Calculated properties

- Ti4AuAg in P4/mmm, No. 123: GGA-PBEsol (remark: without LO-TO splitting) highest zone-center phonon frequency 302 cm⁻¹
- Cs2AuI in R3m, No. 160: SCAN+rVV10 formation energy -1.10 eV per atom